Computed values

rev-vdW-DF2 gives breakdown of CH₃C(C)C(CH)CH₃ already adsorbed on ruthenium (0001) into CH₃C(C)CCH₃* and CH* (remark: this method missed its lab check) a forward activation barrier from the adsorbed reactant of 0.79 eV.
rev-vdW-DF2 predicts that the reaction cyclo[CH(SiH3)CHCHCHCH]* → cyclo[CH(SiH2)CHCHCHCH]* + H* on Si-terminated TiSi(210) (axes b < c < a) (remark: this method missed its lab check) has a forward activation barrier from the adsorbed reactant of 0.16 eV and a TS energy vs. gas-phase reactant of -1.55 eV.
rev-vdW-DF2 gives the reaction MoO2(NH)Br* → MoO2(NH)* + Br* on Mo/N-terminated β-Mo2N(001) (remark: this method missed its lab check; the program warned about an electronic state) a forward activation barrier from the adsorbed reactant of 0.08 eV.
r2SCAN+rVV10//rev-vdW-DF2 predicts that the reaction H2O* → OH* + H* on Ru/Si-terminated CsCl-type RuSi(110) (remark: the same calculation in rev-vdW-DF2 missed its lab check) has a forward activation barrier from the adsorbed reactant of 1.02 eV and a TS energy vs. gas-phase reactant of 0.45 eV.